Simulation summary

Ti4CuPt3Al8 in I4/mmm by GGA-PBEsol => atomic volume 14.9 Å3/atom